First-principles data

formula & system & theory & remark & energy of the transition state relative to the gas-phase reactant [eV] \\
\hline
chd* → cyclo[CH2CHCHCHCHCH]* + H* on Ru(0001) at a CH2CHCHCH2 precoverage of 2.0 nm⁻² & 1.02 nm² cell, chd: 1,3-cyclohexadiene & RPBE//rev-vdW-DF2 & the barrier may be too high, as the path starts above the reactants' lowest state; any barrier to entering the layer is left out & 0.38 \\